DFT results

| Compound | Case | Theory | Remark | Result |
|---|---|---|---|---|
| α-cristobalite SiO$_2$(101) surface with 4.9 single silanol groups per nm² | band of the Si-O stretch of OH bonded to Si (mixed with the bend of OH bonded to Si; motion of the slab's own bonds; the lower in wavenumber of 2 such; one mode per cell) at the reacting site before the step Ga-O-H* + HfCl4 → Ga-O-HfCl3* + HCl (earlier: GaMe3 binds at O-H and loses Me as CH4, then H2O replaces the grafted group's Me with OH, releasing CH4 (twice)), slab model with a cell area of 1.6 nm² | r2SCAN+rVV10 | - | avg. bond length (stretching bonds) 1.627 Å; Cartesian harmonic force constant k coupling the two atoms along their bond 26.9 eV/Å²; band composition (share of the assigned motion) 45 % |
| (2×1) reconstruction of clean Si(001) | band of the antisymmetric Si-Cl stretch of Cl bonded to Si (one mode per cell) at the reacting site after the step SiCl2(g) → SiCl2* (at neighbouring atoms of two dimers in one row (bare Ge and bare Ge)), slab model with a cell area of 2.4 nm² | rev-vdW-DF2 | the product may have lower forms | avg. bond length (stretching bonds) 2.080 Å |
| (0001) face of beta-Si$_3$N$_4$ carrying 6.0 NH$_2$ sites and 6.0 NH sites per nm² | band of the antisymmetric N-H stretch of weakly hydrogen-bonded NH2 bonded to Si (5 modes per cell) at the reacting site before the step Ru(dmbd)(CO)3 → Ru(dmbd)(CO)2* + CO (dmbd = 2,3-dimethylbutadiene), slab model with a cell area of 1.5 nm² | r2SCAN+rVV10 | - | avg. bond length (stretching bonds) 1.011 Å; Cartesian harmonic force constant k coupling the two atoms along their bond 41.8 eV/Å²; H-bond length d(H···N) 2.24 Å |
| Mo(110) with no preadsorbed species | band of the Pt-C stretch of CH3 bonded to two Mo and Pt (mixed with the Pt-C stretch of CH3 bonded to Pt; one mode per cell) at the reacting site after the step Pt(MeCp)Me3 → Pt(MeCp)Me2* + Me*, slab model with a cell area of 1.1 nm² | PBEsol | other bonds also changed, which the equation doesn't show; the product may have lower forms | avg. bond length (stretching bonds) 2.088 Å |
| hydroxylated (-111)-oriented monoclinic HfO$_2$ surface with 2.3 × 10¹⁴ terminal and 2.3 × 10¹⁴ bridging OH per cm² | band of the O-H stretch of OH bonded to two Hf (3 modes per cell) at the reacting site before the step O-H* + O-Hf(OH)3* → (O)2Hf(OH)2* + H2O (earlier: HfCl4 binds at O-H and loses Cl as HCl, then H2O replaces the grafted group's Cl with OH, releasing HCl (three times)), slab model with a cell area of 1.3 nm² | PBEsol | - | avg. bond length (stretching bonds) 0.978 Å |
| bare Ir(111) | band of the Hf-N stretch of N bonded to two C and Hf (mixed with the rock of CH3 bonded to N; one mode per cell) at the reacting site after the step Hf(NMe2)4 → Hf(NMe2)3* + NMe2*, 1.0 nm² cell | rev-vdW-DF2 | the product may have lower forms | avg. bond length (stretching bonds) 2.061 Å |
| amorphous InGaZnO4 with 6.9 OH per nm² | band of the O-H stretch of hydrogen-bonded OH bonded to Mo (one mode per cell) at the reacting site after the step O-MoO2Cl* + H2O → O-MoO2(OH)* + HCl (earlier: MoO2Cl2 binds at O-H and loses Cl as HCl), 1.2 nm² cell | rev-vdW-DF2 | one small patch, and a learned potential made the glass; the product may have lower forms | avg. bond length (stretching bonds) 1.081 Å |
| Cl:Si$_{0.5}$Ge$_{0.5}$(100)-2×1 with both atoms of every dimer singly Cl-terminated | band of the Si-Cl stretch of Cl bonded to Si (4 modes per cell), slab model with a cell area of 1.2 nm² | rev-vdW-DF2 | one random arrangement of the alloy | avg. bond length (stretching bonds) 2.061 Å |
| AlN(10-10) with OH and H coadsorbed one per site on all first-layer Al and N atoms respectively | band of the C-H stretch of CH3 bonded to N (mixed with the antisymmetric C-H stretch of CH3 bonded to N; the 2nd highest in wavenumber of 3 such; one mode per cell) at the reacting site after the step O-H* + Hf(NMe2)4 → O-Hf(NMe2)3* + HNMe2, slab model with a cell area of 0.9 nm² | PBEsol | the product may have lower forms | avg. bond length (stretching bonds) 1.113 Å |
| clean α-Al$_2$O$_3$(0001) surface | band of the antisymmetric Si-C stretch of CH3 bonded to Si (mixed with the rock of CH3 bonded to Si; 2 modes per cell) at the reacting site after the step SiMe3(NMe2) → SiMe3* + NMe2*, slab model with a cell area of 1.4 nm² | rev-vdW-DF2 | other bonds also changed, which the equation doesn't show; the product may have lower forms | avg. bond length (stretching bonds) 1.875 Å |
| Ru(0001) with no preadsorbed species | band of the symmetric Ru-C stretch of CH2 bonded to C and three Ru (mixed with the skeletal bend at Ru bonded to C and 9 Ru; one mode per cell) at the reacting site before the step Et* → CH2=CH2* + H* (earlier: Et is adsorbed alone), slab model with a cell area of 1.0 nm² | rev-vdW-DF2 | - | avg. bond length (stretching bonds) 2.209 Å |